Computed values

According to perturbation theory (r²SCAN), CuAuGaAlTe₄ (I4̄, #82) (temperature: 900, bands: hse06, carriers: holes, doping: 19) has an electronic dielectric constant supplied to AMSET of 11.3.
According to perturbation theory (r²SCAN), Cu4TiSe4 (R3m) (temperature: 900, bands: hse06, carriers: electrons, doping: 19) has an electronic dielectric constant supplied to AMSET of 10.5.
According to perturbation theory (r²SCAN), InGe2SbTe6 (R3) (temperature: 600, bands: hse06, carriers: holes, doping: 19) has an electronic dielectric constant supplied to AMSET of 14.7.
At the perturbation theory (r²SCAN) level, GeSbS (Pnna, #52) (temperature: 600, bands: hse06, carriers: electrons, doping: 19) shows an electronic dielectric constant supplied to AMSET of 8.4.
At the perturbation theory (r²SCAN) level, KGaSb4 (Pnma) (temperature: 600, bands: hse06, carriers: electrons, doping: 19) shows an electronic dielectric constant supplied to AMSET of 11.9.
According to perturbation theory (r²SCAN), Y3AgCuAuTe6 (P3m1) has an electronic dielectric constant supplied to AMSET of 9.9.
According to perturbation theory (r²SCAN), GaAl₂Sb₃ (Cc, #9) has an electronic dielectric constant supplied to AMSET of 11.5.
According to perturbation theory (r²SCAN), LiZrPtIn (F4̄3m, #216) (temperature: 600, bands: hse06, carriers: holes, doping: 19) has an electronic dielectric constant supplied to AMSET of 16.9.
According to perturbation theory (r²SCAN), CsAlSb₄ (Pnma, #62) (temperature: 600, bands: hse06, carriers: electrons, doping: 19) has an electronic dielectric constant supplied to AMSET of 9.9.
According to perturbation theory (r²SCAN), PdBr₂ (P2₁/c, #14) has an electronic dielectric constant supplied to AMSET of 8.1.
According to perturbation theory (r²SCAN), Rb₂InAlSn₄ (P2₁, #4) (temperature: 900, bands: hse06, carriers: electrons, doping: 19) has an electronic dielectric constant supplied to AMSET of 19.1.
At the perturbation theory (r²SCAN) level, SrLa2C6 (P21) shows an electronic dielectric constant supplied to AMSET of 8.6.